1. InAl4P2As3(11-20) [R3m, rhombohedral], 6.0 Å thick film: GGA-PBE ionization potential (IP) 5.44 eV
2. Sn3TeSSe4, two-dimensional crystal: PBE0@PBE (remark: doubtful) ionization potential (IP) 6.05 eV
3. CdSiAs2, slab cut parallel to the (11-20) plane, thickness t ≈ 8 Å (ordered-cell indices): PBE+D3(BJ) ionization potential (IP) 4.87 eV
4. CuP2(001) [P2_1/c, monoclinic], 13.7 Å thick film: LDA ionization potential (IP) 5.48 eV
5. GaAl2As3(11-20) [P3m1, trigonal], 4.0 Å thick film: GGA-PBE ionization potential (IP) 5.38 eV
6. 2H-PbI2, two-dimensional crystal, 1 ML: PBE+D3(BJ) ionization potential (IP) 6.31 eV
7. scheelite-type PbWO4(001), 11.9 Å thick film: GGA-PBEsol ionization potential (IP) 7.09 eV
8. chalcopyrite CuGaSe2(110) [I-42d, tetragonal], 4.0 Å thick film: HSE06 ionization potential (IP) 6.20 eV